First-principles data

formula & space group & functional & remark & result \\
\hline
Fe7RhNi2 & P3m1 & PBEsol+SOC & doubtful & DOS near EF (about ±0.2 eV) 1.253 states/eV per atom; largest on-site spin moment 2.419 μB; maximum absolute local orbital moment 0.065 μB \\
Cr8Al & C2/m & r2SCAN & - & DOS near EF (about ±0.2 eV) 0.684 states/eV per atom \\
Ba2Au5Sb2As & P-4m2 & PBEsol & doubtful & DOS near EF (about ±0.2 eV) 0.296 states/eV per atom \\
MgAu5Hg2 & I4/mmm & r2SCAN & - & DOS near EF (about ±0.2 eV) 0.299 states/eV per atom \\